First-principles data

bare Cu(111) following oxygen adsorption, 9.1 × 10¹⁴ cm⁻² O added, removal of one surface atom as Cu(g), in-plane supercell area: 0.66 nm2 by RPBE//r2SCAN+rVV10 (remark: not checked against measurements; a rebuilt layer, which a real surface needn't reach; an upper bound) => removal energy at the easiest site found, with any ligands taken from the surface 3.09 eV
reaction Ir(acac)(CO)2* + O* → Ir(CO)2* + CH3C(O)2CHC(CH3)O* on Ir(111), acac: acetylacetonate by r2SCAN+rVV10//rev-vdW-DF2 (remark: this method puts whole depositions too far uphill) => reaction energy E$_{rxn}$, non-interacting separate adsorbates 0.50 eV